Computed values

EAM (force field) predicts that hexagonal NiPd (P-6m2, hexagonal) has an elastic constant C44 of 34.74 GPa, a ν_H of 0.363, a polycrystalline longitudinal sound velocity of 4.541 km/s, a v_t (polycrystal) of 2.103 km/s and a θ_D from the mean sound velocity of 297.9 K.
PET-OMAD-S (machine-learned potential) gives tetragonal Ga3P2Sb (I-4m2, tetragonal) (using the Ga3As2Sb cell parameters) an elastic constant C44 of 42.06 GPa, a ν_H of 0.195, a polycrystalline longitudinal sound velocity of 4.492 km/s, a v_t (polycrystal) of 2.766 km/s and a θ_D from the mean sound velocity of 312.6 K.
MACE-MPA-0 (machine-learned potential) predicts that Pb2SnTiO6 (P4/mmm) has an elastic constant C44 of 80.17 GPa.
PBEsol predicts that B2 nickel monoaluminide has an elastic constant C44 of 128.6 GPa, a direction-averaged ω_p of 7.274 eV, a product of resistivity and electron mean free path, averaged over directions of 7.243 10⁻¹⁶ Ω m², a ν_H of 0.302, a polycrystalline longitudinal sound velocity of 6.790 km/s and a v_t (polycrystal) of 3.619 km/s. In experiments on it, the C44 is 112.1 GPa (B2) and the Poisson's ratio is 0.31 (CsCl type (B2)).